First-principles data

Formula & Space group & Functional & Formation energy [eV per atom] \\
\hline
Ba3MgAg3 & C2/m, no. 12 & r²SCAN & -0.23 \\
Sr2CrN3 & P-1 & r²SCAN & -1.09 \\
NpBr2Cl2 & Cmmm & r²SCAN+rVV10 & -1.87 \\
CsYGeCl6 & P312 & r²SCAN+rVV10 & -2.04 \\
Y6GeAs2Te3 & C2/m, no. 12 & r²SCAN+rVV10 & -1.68 \\
Y2TiMnSi2 & P-4m2, no. 115 & r²SCAN & -0.71 \\
Na3CoGa3O8 & R-3m, no. 166 & r²SCAN+U & -1.90 \\
In5S5Cl & P21/m & r²SCAN & -0.79 \\
LaSc3Al4 & Pmma, no. 51 & r²SCAN & -0.40 \\
Zr2ON2 & P1, no. 1 & r²SCAN & -2.40 \\
Ca8PtIn2 & C2/m, no. 12 & r²SCAN & -0.47 \\
Ni2Pd9Bi & P4/mmm & r²SCAN & -0.05 \\